Calculated properties

[DFT-r2SCAN] Fr2TaF7 (C2/c, monoclinic): 5d orbital population per Ta atom (occupied states) = 2.0, centre of gravity of the occupied Ta 5d states with respect to the top of the valence band = -3.48 eV, 2p orbital population per F atom (occupied states) = 5.6, centre of gravity of the occupied F 2p states with respect to the top of the valence band = -1.77 eV